{"formula": "Pd5InGe", "sg": "P4/mmm", "xc": "HSEsol", "density of states within about 0.4 eV of the Fermi energy [states/eV per atom]": 0.253}
{"formula": "Mg3NbCo8", "sg": "P3m1", "case": "neutral niobium on the cobalt site (site 4 of 4), 36 atoms per supercell, pure elements as reference", "xc": "r²SCAN+rVV10", "remark": "doubtful: it includes the strain energy of another functional's geometry", "E_f [eV]": 0.76}
{"formula": "CsKCdPb", "sg": "Ama2", "case": "barium on the potassium site, dopant: Ba, 25%", "xc": "r²SCAN", "remark": "doubtful", "net magnetic moment of the simulation cell (spin only) [μ_B]": 0.410, "highest spin moment of any atom [μ_B]": 0.034}
{"formula": "Ga3PSb2", "sg": "R3", "case": "neutral gallium on the antimony site (site 2 of 2), 24 atoms per supercell, pure elements as reference", "xc": "GGA-PBEsol", "E_f [eV]": 1.14}
{"formula": "InNiGe", "sg": "F-43m", "case": "neutral germanium on the indium site, 24 atoms per supercell, pure elements as reference", "xc": "r²SCAN+rVV10", "E_f [eV]": -0.01}
{"formula": "HgZn4Se2S2Te", "sg": "Pm", "xc": "PBE0", "remark": "doubtful: it includes the strain energy of another functional's geometry", "excess enthalpy over a mechanical mixture of R3m HgZn4Se4Te and R3m HgZn4S4Te [meV per atom]": 5.736}
{"formula": "Ga2AlPAs2", "sg": "Imm2", "xc": "GGA-PBEsol", "volume per atom [Å^3/atom]": 21.9}
{"formula": "MnIrCoGe", "sg": "F-43m", "xc": "PBEsol+DMFT", "largest screened d-shell local moment in the paramagnetic phase [μ_B]": 3.553, "maximum short-time (τ = 0) d-shell moment [μ_B]": 3.711}
{"formula": "trigonal BaSi2", "sg": "P-3m1", "case": "neutral H interstitial, 27-atom cell", "xc": "r²SCAN", "maximum change in position of a host atom [angstrom]": 0.159}
{"formula": "TaNbCo2Cu2", "sg": "Cm", "xc": "GGA-PBEsol", "density of states within about 0.4 eV of the Fermi energy [states/eV per atom]": 1.217}
{"formula": "pyrochlore Sc2Ge2O7", "xc": "SevenNet-l3i5 (machine-learned potential)", "formation energy [eV atom⁻¹]": -2.51}
{"formula": "La3Pt7Ag2", "sg": "C2/m", "case": "neutral vacancy on the silver sublattice, 36 atoms per supercell, pure elements as reference", "xc": "optPBE-vdW", "remark": "doubtful: it includes the strain energy of another functional's geometry", "E_f [eV]": -0.24}
{"formula": "InAl3P2As2", "sg": "P1", "case": "neutral phosphorus on the aluminum site (site 3 of 3), 32 atoms per supercell, pure elements as reference", "xc": "HSE", "remark": "doubtful: it includes the strain energy of another functional's geometry", "E_f [eV]": 3.41}
{"formula": "InGaNAs", "sg": "Cm", "xc": "PET-OMAD-S (machine-learned potential)", "remark": "without LO-TO splitting", "highest-frequency Γ mode without LO–TO splitting [cm⁻¹]": 510}
{"formula": "Co8Al", "sg": "I4/mmm", "case": "(001) surface, 7.0 Å film", "xc": "HSE", "remark": "doubtful: the cells may be in different spin or electronic states, so their differences needn't come from the stated change", "work function Φ [eV]": 4.15}
{"formula": "RuPdGa2", "sg": "Cmmm", "xc": "GGA-PBEsol", "density of states within about 0.4 eV of the Fermi energy [states/eV per atom]": 0.293}
{"formula": "La3GeS2", "sg": "Immm", "case": "(010) surface, film 8.9 angstroms in thickness", "xc": "r²SCAN+rVV10", "work function Φ [eV]": 2.76}
{"formula": "In5Sn2", "sg": "C2/m", "case": "neutral hydrogen interstitial defect, supercell size: 28 atoms, chemical potential limit: In-rich", "xc": "HSE", "remark": "doubtful: it includes the strain energy of another functional's geometry", "E_f [eV]": 0.98}
{"formula": "Au8CuSn2", "sg": "C2/m", "xc": "HSE", "density of states within about 0.4 eV of the Fermi energy [states/eV per atom]": 0.271}
{"formula": "Ga2Al2AsSb3", "sg": "Cm", "case": "neutral native gallium interstitial, 48 atoms per supercell, pure elements as reference", "xc": "HSE", "remark": "doubtful: it includes the strain energy of another functional's geometry", "E_f [eV]": 2.13}
{"formula": "MnCo2Ge", "sg": "Fm-3m", "case": "aluminum on the manganese site, on 1 of 8 sublattice sites", "xc": "optB86b-vdW", "density of states within about 0.4 eV of the Fermi energy [states/eV per atom]": 0.411, "net magnetic moment of the simulation cell (spin only) [μ_B]": 36, "highest spin moment of any atom [μ_B]": 3.008}
{"formula": "Au2Ag2Ga", "sg": "C2/c", "xc": "GGA-PBEsol", "volume per atom [Å^3/atom]": 16.6}
{"formula": "Sr2MgGa3Al4", "sg": "C222", "case": "Si substituting for Ga (5-fold site), 1 in 9", "xc": "HSE12s", "density of states within about 0.4 eV of the Fermi energy [states/eV per atom]": 0.236}
{"formula": "Na4MgGe2Se6", "sg": "C2", "xc": "r²SCAN", "formation energy [eV atom⁻¹]": -1.05}